Relaxed structures from a DFT study of IrCl3 adsorbed on Si-terminated IrSi(011) (axes b < a < c) precovered with 8.3 I per nm²

They can include metastable forms and reference structures, such as a clean host or a free molecule. Learned potentials proposed many of the starting structures, and made any amorphous part.

A slab (Cl3I13Ir49Si48), relaxed in rev-vdW-DF2 with the first 48 atoms held:
113
Lattice="13.176 0 0 -5.5698 11.9409 0 0 0 25" pbc="T T F"
Si 6.923 2.416 6
Si -0.296 2.818 6
Si 2.237 5.401 6
Si 8.194 5.803 6
Si -2.449 8.386 6
Si 3.507 8.788 6
Si 6.04 11.371 6
Si -1.179 11.774 6
Ir 0.398 0.6 6.788
Ir 4.62 2.107 6.788
Ir 8.888 3.585 6.788
Ir -0.066 5.092 6.788
Ir 4.201 6.571 6.788
Ir 8.423 8.078 6.788
Ir -0.485 9.556 6.788
Ir 3.737 11.063 6.788
Ir 6.696 0.194 7.05
Ir 10.963 1.672 7.05
Ir 2.009 3.179 7.05
Ir 6.277 4.657 7.05
Ir -2.677 6.164 7.05
Ir 1.59 7.643 7.05
Ir 5.812 9.15 7.05
Ir -3.096 10.628 7.05
Si 2.703 0.961 7.837
Si 8.66 1.364 7.837
Si 11.193 3.947 7.837
Si 3.973 4.349 7.837
Si 6.506 6.932 7.837
Si -0.713 7.334 7.837
Si 1.82 9.917 7.837
Si 7.777 10.319 7.837
Si 12.434 0.724 8.916
Si 5.215 1.126 8.916
Si 7.747 3.709 8.916
Si 0.528 4.111 8.916
Si 3.061 6.694 8.916
Si 9.018 7.096 8.916
Si -1.625 9.68 8.916
Si 4.331 10.082 8.916
Ir 10.131 0.415 9.704
Ir 1.222 1.894 9.704
Ir 5.444 3.401 9.704
Ir 9.712 4.879 9.704
Ir 0.758 6.386 9.704
Ir 5.025 7.864 9.704
Ir -3.929 9.371 9.704
Ir 0.339 10.849 9.704
Ir 7.135 5.972 9.938
Ir 2.443 8.96 9.91
Ir 3.324 0.004 9.998
Ir 7.539 1.52 10.017
Ir -1.363 2.991 10.027
Ir 2.833 4.494 9.987
Ir -1.846 7.502 10.021
Ir 6.65 10.478 9.976
Si 3.506 2.292 10.737
Si -1.189 5.297 10.728
Si 4.857 5.633 10.692
Si 7.311 8.252 10.72
Si 0.186 8.619 10.693
Si 2.627 11.224 10.739
Si -4.522 11.599 10.733
Si 9.534 2.646 10.764
Si 0.087 1.989 11.836
Si 8.592 5.003 11.834
Si 1.351 5.39 11.85
Si 3.848 7.953 11.827
Si -3.356 8.394 11.832
Si -0.795 10.955 11.826
Si 5.13 11.397 11.826
Si 6.051 2.43 11.852
Ir 6.277 4.736 12.464
Ir 1.533 7.694 12.47
Ir 5.838 9.173 12.523
Ir 6.719 0.172 12.618
Ir 2.04 3.156 12.641
Ir -3.106 10.659 12.629
Ir 10.954 1.691 12.65
Ir -0.592 4.205 12.741
Ir 3.632 5.687 12.661
Ir -2.64 6.163 12.654
Ir -1.063 8.707 12.735
Ir 4.115 1.275 12.798
Ir 8.34 2.76 12.834
Ir 7.901 7.274 12.81
Ir 3.218 10.211 12.811
Ir 7.459 11.694 12.786
Si 5.61 6.923 13.522
Si -0.312 6.551 13.604
Si 1.011 9.734 13.634
Si 8.939 0.544 13.672
Si 1.867 0.863 13.667
Si 4.179 3.511 13.73
Si 10.364 3.869 13.661
Si 8.024 9.524 13.683
I 5.451 0.52 14.98
I 11.855 0.636 15
I 0.804 3.678 14.973
Ir 5.04 5.312 15.047
I 9.219 6.539 15.012
I 4.529 9.256 14.954
I -2.184 9.599 14.971
I 7.203 3.663 15.129
Cl 3.102 6.352 15.856
Cl 3.951 3.23 16.083
I -0.441 6.57 16.223
I 1.968 0.637 16.288
I 8.712 0.569 16.326
I 10.559 3.688 16.315
I 7.708 9.374 16.307
I 1.199 9.545 16.263
Cl 6.045 5.941 17.093

A slab (Cl3I13Ir49Si48), relaxed in rev-vdW-DF2 with the first 48 atoms held:
113
Lattice="13.176 0 0 -5.5698 11.9409 0 0 0 25" pbc="T T F"
Si 6.923 2.416 6
Si -0.296 2.818 6
Si 2.237 5.401 6
Si 8.194 5.803 6
Si -2.449 8.386 6
Si 3.507 8.788 6
Si 6.04 11.371 6
Si -1.179 11.774 6
Ir 0.398 0.6 6.788
Ir 4.62 2.107 6.788
Ir 8.888 3.585 6.788
Ir -0.066 5.092 6.788
Ir 4.201 6.571 6.788
Ir 8.423 8.078 6.788
Ir -0.485 9.556 6.788
Ir 3.737 11.063 6.788
Ir 6.696 0.194 7.05
Ir 10.963 1.672 7.05
Ir 2.009 3.179 7.05
Ir 6.277 4.657 7.05
Ir -2.677 6.164 7.05
Ir 1.59 7.643 7.05
Ir 5.812 9.15 7.05
Ir -3.096 10.628 7.05
Si 2.703 0.961 7.837
Si 8.66 1.364 7.837
Si 11.193 3.947 7.837
Si 3.973 4.349 7.837
Si 6.506 6.932 7.837
Si -0.713 7.334 7.837
Si 1.82 9.917 7.837
Si 7.777 10.319 7.837
Si 12.434 0.724 8.916
Si 5.215 1.126 8.916
Si 7.747 3.709 8.916
Si 0.528 4.111 8.916
Si 3.061 6.694 8.916
Si 9.018 7.096 8.916
Si -1.625 9.68 8.916
Si 4.331 10.082 8.916
Ir 10.131 0.415 9.704
Ir 1.222 1.894 9.704
Ir 5.444 3.401 9.704
Ir 9.712 4.879 9.704
Ir 0.758 6.386 9.704
Ir 5.025 7.864 9.704
Ir -3.929 9.371 9.704
Ir 0.339 10.849 9.704
Ir 3.316 0.005 9.948
Ir 7.115 5.966 9.947
Ir 7.55 1.543 10.05
Ir -1.36 3 9.959
Ir 2.85 4.506 9.996
Ir -1.832 7.498 10.018
Ir 2.438 8.966 9.984
Ir 6.634 10.45 9.956
Si -4.551 11.614 10.726
Si 3.509 2.286 10.774
Si 9.575 2.662 10.768
Si -1.183 5.287 10.776
Si 4.852 5.649 10.759
Si 7.31 8.247 10.791
Si 0.177 8.625 10.772
Si 2.613 11.253 10.787
Si 0.121 2.111 11.824
Si 6.06 2.518 11.85
Si 8.624 5.119 11.834
Si 1.402 5.514 11.85
Si 3.945 8.083 11.845
Si -3.283 8.479 11.831
Si -0.721 11.073 11.828
Si 5.209 11.477 11.838
Ir -3.006 10.776 12.546
Ir 11.008 1.821 12.639
Ir 2.065 3.287 12.639
Ir 6.355 4.801 12.621
Ir 6.748 0.29 12.698
Ir -2.631 6.265 12.711
Ir 1.666 7.773 12.688
Ir 5.86 9.242 12.671
Ir 8.371 2.821 12.806
Ir -0.963 8.805 12.846
Ir 3.287 10.355 12.841
Ir 7.537 11.812 12.778
Ir 4.137 1.417 12.903
Ir -0.547 4.38 12.861
Ir 3.741 5.815 12.851
Ir 7.978 7.439 12.931
Si 1.886 0.979 13.589
Si 9.009 0.663 13.671
Si 10.39 3.957 13.671
Si -0.361 6.635 13.699
Si 5.752 6.93 13.698
Si 8.185 9.687 13.703
Si 1.034 9.934 13.675
Si 4.277 3.655 13.751
Cl 11.873 0.976 14.91
I 0.826 3.656 15.041
I 7.187 3.733 15.003
I -2.297 9.707 14.986
I 5.444 0.627 15.075
I 9.244 6.629 15.101
I 2.685 6.906 15.052
I 5.04 9.777 15.22
Ir 7.356 10.927 15.546
Cl 1.668 0.462 15.846
I 8.829 0.716 16.308
I 10.565 3.723 16.321
I -0.587 6.681 16.347
I 1.219 9.738 16.339
I 3.956 3.521 16.415
I 5.945 6.696 16.368
Cl 8.099 9.556 17.227

A slab (Cl3I13Ir49Si48), relaxed in rev-vdW-DF2 with the first 48 atoms held:
113
Lattice="13.176 0 0 -5.5698 11.9409 0 0 0 25" pbc="T T F"
Si 6.923 2.416 6
Si -0.296 2.818 6
Si 2.237 5.401 6
Si 8.194 5.803 6
Si -2.449 8.386 6
Si 3.507 8.788 6
Si 6.04 11.371 6
Si -1.179 11.774 6
Ir 0.398 0.6 6.788
Ir 4.62 2.107 6.788
Ir 8.888 3.585 6.788
Ir -0.066 5.092 6.788
Ir 4.201 6.571 6.788
Ir 8.423 8.078 6.788
Ir -0.485 9.556 6.788
Ir 3.737 11.063 6.788
Ir 6.696 0.194 7.05
Ir 10.963 1.672 7.05
Ir 2.009 3.179 7.05
Ir 6.277 4.657 7.05
Ir -2.677 6.164 7.05
Ir 1.59 7.643 7.05
Ir 5.812 9.15 7.05
Ir -3.096 10.628 7.05
Si 2.703 0.961 7.837
Si 8.66 1.364 7.837
Si 11.193 3.947 7.837
Si 3.973 4.349 7.837
Si 6.506 6.932 7.837
Si -0.713 7.334 7.837
Si 1.82 9.917 7.837
Si 7.777 10.319 7.837
Si 12.434 0.724 8.916
Si 5.215 1.126 8.916
Si 7.747 3.709 8.916
Si 0.528 4.111 8.916
Si 3.061 6.694 8.916
Si 9.018 7.096 8.916
Si -1.625 9.68 8.916
Si 4.331 10.082 8.916
Ir 10.131 0.415 9.704
Ir 1.222 1.894 9.704
Ir 5.444 3.401 9.704
Ir 9.712 4.879 9.704
Ir 0.758 6.386 9.704
Ir 5.025 7.864 9.704
Ir -3.929 9.371 9.704
Ir 0.339 10.849 9.704
Ir -2.258 11.935 9.928
Ir 7.538 1.535 9.957
Ir -1.356 3.003 9.997
Ir 2.851 4.514 10.018
Ir 7.122 5.971 9.986
Ir -1.837 7.489 10.027
Ir 2.457 8.973 10.047
Ir 6.647 10.467 9.997
Si 3.494 2.284 10.726
Si 9.54 2.666 10.717
Si 0.182 8.624 10.734
Si 2.59 11.29 10.726
Si -4.54 11.626 10.721
Si -1.182 5.285 10.789
Si 4.86 5.634 10.779
Si 7.291 8.256 10.778
Si 0.138 2.078 11.845
Si 6.079 2.492 11.845
Si 8.631 5.075 11.833
Si -3.338 8.405 11.828
Si -0.739 11.048 11.839
Si 5.189 11.394 11.819
Si 1.385 5.497 11.855
Si 3.921 7.999 11.852
Ir -3.07 10.722 12.485
Ir 11.013 1.735 12.615
Ir 6.752 0.331 12.67
Ir 4.132 1.286 12.711
Ir 2.072 3.247 12.676
Ir 6.335 4.74 12.684
Ir -2.626 6.222 12.703
Ir 1.601 7.737 12.72
Ir 5.841 9.191 12.679
Ir 8.424 2.829 12.774
Ir -1.033 8.765 12.751
Ir 3.201 10.235 12.756
Ir 7.508 11.732 12.821
Ir -0.534 4.343 12.864
Ir 3.711 5.781 12.867
Ir 7.919 7.319 12.875
Si 8.999 0.598 13.476
Si 4.345 3.521 13.533
Si 1.916 0.908 13.62
Si 0.916 10.027 13.586
Si 10.427 3.899 13.68
Si -0.392 6.63 13.704
Si 5.691 6.88 13.736
Si 8.067 9.573 13.729
I -2.363 9.652 14.871
I 11.88 0.758 15.01
I 7.332 3.753 15.045
I 4.504 9.611 15.02
I 0.853 3.63 15.074
I 9.212 6.544 15.081
I 2.503 6.752 15.069
Ir 6.505 1.347 15.451
Cl 4.466 2.8 15.623
Cl 8.72 0.694 15.665
I 0.623 10.662 16.145
I 2.098 0.67 16.242
I 10.586 3.664 16.361
I 5.67 6.498 16.389
I -0.597 6.925 16.352
I 7.717 9.567 16.397
Cl 6.561 1.829 17.797

A slab (Cl3I13Ir49Si48), relaxed in rev-vdW-DF2 with the first 48 atoms held:
113
Lattice="13.176 0 0 -5.5698 11.9409 0 0 0 25" pbc="T T F"
Si 6.923 2.416 6
Si -0.296 2.818 6
Si 2.237 5.401 6
Si 8.194 5.803 6
Si -2.449 8.386 6
Si 3.507 8.788 6
Si 6.04 11.371 6
Si -1.179 11.774 6
Ir 0.398 0.6 6.788
Ir 4.62 2.107 6.788
Ir 8.888 3.585 6.788
Ir -0.066 5.092 6.788
Ir 4.201 6.571 6.788
Ir 8.423 8.078 6.788
Ir -0.485 9.556 6.788
Ir 3.737 11.063 6.788
Ir 6.696 0.194 7.05
Ir 10.963 1.672 7.05
Ir 2.009 3.179 7.05
Ir 6.277 4.657 7.05
Ir -2.677 6.164 7.05
Ir 1.59 7.643 7.05
Ir 5.812 9.15 7.05
Ir -3.096 10.628 7.05
Si 2.703 0.961 7.837
Si 8.66 1.364 7.837
Si 11.193 3.947 7.837
Si 3.973 4.349 7.837
Si 6.506 6.932 7.837
Si -0.713 7.334 7.837
Si 1.82 9.917 7.837
Si 7.777 10.319 7.837
Si 12.434 0.724 8.916
Si 5.215 1.126 8.916
Si 7.747 3.709 8.916
Si 0.528 4.111 8.916
Si 3.061 6.694 8.916
Si 9.018 7.096 8.916
Si -1.625 9.68 8.916
Si 4.331 10.082 8.916
Ir 10.131 0.415 9.704
Ir 1.222 1.894 9.704
Ir 5.444 3.401 9.704
Ir 9.712 4.879 9.704
Ir 0.758 6.386 9.704
Ir 5.025 7.864 9.704
Ir -3.929 9.371 9.704
Ir 0.339 10.849 9.704
Ir 7.533 1.531 9.908
Ir -1.849 7.477 9.938
Ir -2.245 11.934 9.911
Ir -1.376 2.997 10.007
Ir 2.856 4.509 10.01
Ir 7.126 5.978 9.998
Ir 6.651 10.486 10.004
Ir 2.447 8.976 10.057
Si 7.312 8.282 10.736
Si 2.581 11.298 10.734
Si -4.47 11.58 10.704
Si 3.536 2.269 10.764
Si 9.515 2.645 10.756
Si -1.177 5.29 10.755
Si 4.854 5.628 10.777
Si 0.138 8.62 10.766
Si 0.058 2.102 11.805
Si 8.603 5.046 11.832
Si 5.151 11.42 11.834
Si 6.046 2.458 11.855
Si 1.383 5.499 11.855
Si 3.936 8.004 11.863
Si -3.275 8.497 11.858
Si -0.741 11.068 11.882
Ir 6.829 0.283 12.562
Ir 2.06 3.263 12.628
Ir 6.309 4.724 12.632
Ir -2.592 6.255 12.569
Ir -3.044 10.75 12.647
Ir 1.612 7.733 12.7
Ir 5.889 9.195 12.671
Ir 7.459 11.728 12.681
Ir 4.163 1.355 12.828
Ir 10.98 1.714 12.763
Ir 8.403 2.835 12.831
Ir 7.941 7.267 12.768
Ir -0.996 8.822 12.773
Ir 3.226 10.208 12.758
Ir -0.573 4.311 12.857
Ir 3.711 5.777 12.865
Si 1.789 1.005 13.376
Si 8.952 0.601 13.602
Si -0.398 6.628 13.643
Si 8.181 9.585 13.628
Si 0.918 10.032 13.63
Si 4.302 3.561 13.737
Si 10.371 3.935 13.663
Si 5.734 6.894 13.689
I 7.093 3.586 15.024
I 9.327 6.663 14.968
I 4.607 9.714 14.993
I 12.035 0.743 15.097
I 0.845 3.583 15.053
I 2.526 6.791 15.06
I 3.282 0.015 15.236
Cl 8.704 0.679 15.86
I 0.726 10.225 16.136
I -0.671 6.774 16.241
I 8.187 9.773 16.212
I 5.883 6.759 16.294
I 3.962 3.452 16.389
I 10.404 3.721 16.461
Ir 10.605 1.219 17.161
Cl 4.867 11.095 18.171
Cl 12.265 1.802 18.625

A slab (Cl3I13Ir49Si48), relaxed in rev-vdW-DF2 with the first 48 atoms held:
113
Lattice="13.176 0 0 -5.5698 11.9409 0 0 0 25" pbc="T T F"
Si 6.923 2.416 6
Si -0.296 2.818 6
Si 2.237 5.401 6
Si 8.194 5.803 6
Si -2.449 8.386 6
Si 3.507 8.788 6
Si 6.04 11.371 6
Si -1.179 11.774 6
Ir 0.398 0.6 6.788
Ir 4.62 2.107 6.788
Ir 8.888 3.585 6.788
Ir -0.066 5.092 6.788
Ir 4.201 6.571 6.788
Ir 8.423 8.078 6.788
Ir -0.485 9.556 6.788
Ir 3.737 11.063 6.788
Ir 6.696 0.194 7.05
Ir 10.963 1.672 7.05
Ir 2.009 3.179 7.05
Ir 6.277 4.657 7.05
Ir -2.677 6.164 7.05
Ir 1.59 7.643 7.05
Ir 5.812 9.15 7.05
Ir -3.096 10.628 7.05
Si 2.703 0.961 7.837
Si 8.66 1.364 7.837
Si 11.193 3.947 7.837
Si 3.973 4.349 7.837
Si 6.506 6.932 7.837
Si -0.713 7.334 7.837
Si 1.82 9.917 7.837
Si 7.777 10.319 7.837
Si 12.434 0.724 8.916
Si 5.215 1.126 8.916
Si 7.747 3.709 8.916
Si 0.528 4.111 8.916
Si 3.061 6.694 8.916
Si 9.018 7.096 8.916
Si -1.625 9.68 8.916
Si 4.331 10.082 8.916
Ir 10.131 0.415 9.704
Ir 1.222 1.894 9.704
Ir 5.444 3.401 9.704
Ir 9.712 4.879 9.704
Ir 0.758 6.386 9.704
Ir 5.025 7.864 9.704
Ir -3.929 9.371 9.704
Ir 0.339 10.849 9.704
Ir -1.348 3.011 9.941
Ir 2.84 4.481 9.946
Ir 2.432 8.943 9.929
Ir 6.632 10.451 9.916
Ir -2.267 11.937 9.932
Ir 7.542 1.534 10.033
Ir 7.117 5.98 10.007
Ir -1.829 7.501 9.96
Si 9.568 2.65 10.723
Si -1.175 5.303 10.711
Si -4.576 11.622 10.735
Si 3.513 2.261 10.781
Si 4.819 5.633 10.776
Si 7.28 8.268 10.78
Si 0.178 8.601 10.754
Si 2.641 11.229 10.761
Si -3.297 8.356 11.794
Si -0.782 11.088 11.783
Si 0.09 2.019 11.853
Si 6.034 2.506 11.859
Si 8.596 5.026 11.864
Si 1.399 5.493 11.858
Si 3.939 8.085 11.873
Si 5.17 11.411 11.861
Ir 10.939 1.76 12.521
Ir -3.061 10.735 12.521
Ir 6.765 0.28 12.621
Ir 2.091 3.248 12.573
Ir -2.594 6.148 12.591
Ir -0.551 4.232 12.719
Ir 6.285 4.761 12.69
Ir 1.61 7.74 12.672
Ir 5.906 9.242 12.661
Ir 8.33 2.762 12.77
Ir 3.685 5.846 12.801
Ir -1.038 8.775 12.795
Ir 3.251 10.279 12.803
Ir 7.503 11.797 12.801
Ir 4.133 1.345 12.913
Ir 7.947 7.264 12.872
Si 0.896 9.985 13.431
Si 8.232 9.538 13.454
Si 10.414 3.856 13.644
Si -0.369 6.592 13.647
Si 9.127 0.587 13.656
Si 1.852 0.93 13.689
Si 4.272 3.636 13.678
Si 5.626 7.006 13.651
I 0.788 3.677 14.933
I 7.196 3.657 15.006
I -2.49 9.598 14.988
I 5.543 0.325 15.085
I 9.129 6.547 15.216
I 2.473 8.826 15.225
I 6.53 10.474 15.169
I 9.121 0.336 16.211
I 10.618 3.638 16.209
I 3.998 3.8 16.237
I -0.411 6.784 16.217
I 1.776 0.631 16.291
I 5.592 7.175 16.363
Ir 7.996 6.95 17.51
Cl 8.292 9.222 17.722
Cl 7.437 4.792 18.067
Cl 9.9 6.686 18.77

A slab (I13Ir48Si48), relaxed in rev-vdW-DF2 with the first 48 atoms held:
109
Lattice="13.176 0 0 -5.5698 11.9409 0 0 0 25" pbc="T T F"
Si 6.923 2.416 6
Si -0.296 2.818 6
Si 2.237 5.401 6
Si 8.194 5.803 6
Si -2.449 8.386 6
Si 3.507 8.788 6
Si 6.04 11.371 6
Si -1.179 11.774 6
Ir 0.398 0.6 6.788
Ir 4.62 2.107 6.788
Ir 8.888 3.585 6.788
Ir -0.066 5.092 6.788
Ir 4.201 6.571 6.788
Ir 8.423 8.078 6.788
Ir -0.485 9.556 6.788
Ir 3.737 11.063 6.788
Ir 6.696 0.194 7.05
Ir 10.963 1.672 7.05
Ir 2.009 3.179 7.05
Ir 6.277 4.657 7.05
Ir -2.677 6.164 7.05
Ir 1.59 7.643 7.05
Ir 5.812 9.15 7.05
Ir -3.096 10.628 7.05
Si 2.703 0.961 7.837
Si 8.66 1.364 7.837
Si 11.193 3.947 7.837
Si 3.973 4.349 7.837
Si 6.506 6.932 7.837
Si -0.713 7.334 7.837
Si 1.82 9.917 7.837
Si 7.777 10.319 7.837
Si 12.434 0.724 8.916
Si 5.215 1.126 8.916
Si 7.747 3.709 8.916
Si 0.528 4.111 8.916
Si 3.061 6.694 8.916
Si 9.018 7.096 8.916
Si -1.625 9.68 8.916
Si 4.331 10.082 8.916
Ir 10.131 0.415 9.704
Ir 1.222 1.894 9.704
Ir 5.444 3.401 9.704
Ir 9.712 4.879 9.704
Ir 0.758 6.386 9.704
Ir 5.025 7.864 9.704
Ir -3.929 9.371 9.704
Ir 0.339 10.849 9.704
Ir 7.133 5.981 9.909
Ir 2.439 8.964 9.907
Ir 3.33 0.015 10.03
Ir 7.534 1.497 9.959
Ir -1.366 3 10.046
Ir 2.832 4.495 9.954
Ir -1.843 7.512 10.038
Ir 6.657 10.478 9.97
Si 3.52 2.318 10.712
Si 4.865 5.61 10.692
Si 7.329 8.24 10.74
Si 0.192 8.621 10.712
Si 9.52 2.631 10.785
Si -1.203 5.309 10.755
Si 2.643 11.223 10.755
Si -4.524 11.599 10.759
Si 3.857 8.028 11.793
Si -0.774 10.975 11.845
Si 5.189 11.441 11.838
Si 0.118 2.031 11.851
Si 6.112 2.462 11.854
Si 8.618 5.037 11.872
Si 1.352 5.429 11.853
Si -3.359 8.416 11.864
Ir 6.295 4.763 12.513
Ir 1.56 7.728 12.507
Ir 5.877 9.205 12.507
Ir 6.778 0.212 12.624
Ir 2.109 3.213 12.601
Ir 4.139 1.248 12.729
Ir 10.998 1.726 12.7
Ir 3.637 5.784 12.658
Ir -2.628 6.2 12.698
Ir -1.048 8.732 12.749
Ir -3.088 10.67 12.67
Ir 8.376 2.801 12.801
Ir -0.575 4.236 12.766
Ir 3.274 10.237 12.83
Ir 7.517 11.744 12.837
Ir 7.888 7.293 12.884
Si 5.581 6.896 13.407
Si 4.405 3.635 13.538
Si -0.303 6.583 13.623
Si 1.038 9.803 13.615
Si 8.998 0.576 13.653
Si 1.933 0.919 13.669
Si 10.33 3.893 13.705
Si 8.064 9.554 13.708
I 11.885 0.641 15.05
I 5.568 0.849 14.957
I 0.904 3.729 14.955
I 4.563 9.052 14.971
I -2.115 9.675 15.005
I 9.123 6.427 15.058
I 4.572 4.267 16.008
I -0.352 6.596 16.238
I 1.229 9.649 16.239
I 8.699 0.683 16.278
I 2.198 0.868 16.3
I 10.582 3.7 16.352
I 7.803 9.495 16.351
